First-principles data

With GGA-PBE, we obtain for V12S7 [P-6] a density of 5.83 g/cm³, an energy above competing phases of 111 meV/atom, a cohesive energy of 5.20 eV/atom and a states at Fermi level of 0.81 per eV per atom.
Calculations on Sr2Zn2Sb3As [I4mm] with r²SCAN+rVV10 yield a density of 5.92 g/cm³, a cohesive energy of 3.06 eV/atom and a states at Fermi level of 0.105 per eV per atom.
With r²SCAN+rVV10, we obtain for Rb2O (rubidium monoxide) [R-3m] a density of 3.82 g/cm³, an energy above competing phases of 48 meV/atom and a cohesive energy of 2.56 eV/atom. In the lab, Rb2O (cubic, Fm-3m) shows a density of 4 g/cm³ (298 K) and a cohesive energy of 2.569 eV per atom (0 K).
Calculations on ordered VBr2.5Cl0.5 [Fdd2] with r²SCAN+U+rVV10 yield a density of 4.14 g/cm³ and an energy above competing phases of 4 meV/atom.
With r²SCAN, we obtain for LaI3 (lanthanum triiodide) [P21/m] a density of 4.83 g/cm³, an energy above competing phases of 13 meV/atom and a cohesive energy of 3.69 eV/atom. Measurements on LaI3 (Cmcm) find a cohesive energy of 3.67 eV per atom (heats of formation). Measurements on LaI3 (orthorhombic, Cmcm) find a density of 5.6 g/cm³ (298 K).
With GGA-PBE, we obtain for LuZnAl [Imma] a density of 7.85 g/cm³, an energy above competing phases of 20 meV/atom, a cohesive energy of 3.31 eV/atom and a states at Fermi level of 0.60 per eV per atom.
With r²SCAN, we obtain for cubic sodium chlorate a density of 2.53 g/cm³, an energy above competing phases of 121 meV/atom and a cohesive energy of 2.91 eV/atom. In experiments on it, the density is 2.485 g/cm³ (cubic, single crystal, 298 K).
With r²SCAN, we obtain for Na2TiO3 [C2/m] a density of 3.60 g/cm³, an energy above competing phases of 6 meV/atom and a cohesive energy of 5.22 eV/atom. In the lab, Na2TiO3 (phase not stated) shows a density of 3.19 g/cm³.
Calculations on RuOBr2 [Immm] with r²SCAN yield a density of 5.28 g/cm³, an energy above competing phases of -34 meV/atom and a cohesive energy of 3.66 eV/atom.
With r²SCAN+rVV10, we obtain for NaBiFe2O5 [P4/mmm] a density of 6.26 g/cm³ and a cohesive energy of 4.70 eV/atom.
With r²SCAN, we obtain for BeVO2(AsO4) [Fdd2] a density of 2.81 g/cm³, an energy above competing phases of 24 meV/atom and a cohesive energy of 5.26 eV/atom.
With GGA-PBE, we obtain for L12 TiIr3 [Pm-3m] a density of 17.83 g/cm³, an energy above competing phases of -182 meV/atom, a cohesive energy of 7.54 eV/atom and a states at Fermi level of 0.73 per eV per atom.
Calculations on CdZn7 [P-6m2] with r²SCAN yield a density of 7.47 g/cm³, an energy above competing phases of 50 meV/atom, a cohesive energy of 1.37 eV/atom and a states at Fermi level of 0.19 per eV per atom.
With GGA-PBE, we obtain for Cs2NaCuCl4 [Fddd] a density of 3.03 g/cm³ and a cohesive energy of 2.99 eV/atom.
Calculations on Fe2In3Sn3O7 [R3m] with r²SCAN+rVV10 yield a density of 6.23 g/cm³, an energy above competing phases of 139 meV/atom and a cohesive energy of 4.51 eV/atom.
With GGA-PBE, we obtain for MnCo3NiGa3 [R-3m] a density of 8.62 g/cm³, an energy above competing phases of 24 meV/atom, a cohesive energy of 4.20 eV/atom and a states at Fermi level of 0.61 per eV per atom.
With r²SCAN+U, we obtain for MnF3 [C2/c] a density of 3.67 g/cm³. As measured, MnF3 (C2/c) has a density of 3.701 g/cm³ (monoclinic, VF3 type, powder, 291 K, X-ray diffraction).
Calculations on Cu2Sc3F15 [P2/m] with r²SCAN yield a density of 2.93 g/cm³, an energy above competing phases of 29 meV/atom and a cohesive energy of 4.83 eV/atom.
With r²SCAN, we obtain for anti-Ruddlesden–Popper Ca4As2O [I4/mmm] (no spin) a density of 3.42 g/cm³ and a cohesive energy of 4.37 eV/atom.
Calculations on CuSeO4·H2O [P-1] with r²SCAN yield a density of 3.86 g/cm³, an energy above competing phases of -17 meV/atom and a cohesive energy of 3.64 eV/atom.
Calculations on FeF3 (iron trifluoride) [Pmmm] with r²SCAN+U yield a density of 3.16 g/cm³ and an energy above competing phases of 14 meV/atom. In the lab, FeF3 (hexagonal) shows a density of 3.52 g/cm³.
With r²SCAN, we obtain for Cs2NiIrO6 [P-3m1] a density of 5.78 g/cm³ and a cohesive energy of 4.17 eV/atom.
Calculations on WCl2F3 [Cm] with r²SCAN+U+rVV10 yield a density of 4.30 g/cm³ and an energy above competing phases of 120 meV/atom.
Calculations on TlCuHg2Te4 [I-4] with r²SCAN yield a density of 7.33 g/cm³, a cohesive energy of 2.18 eV/atom and a states at Fermi level of 0.02 per eV per atom.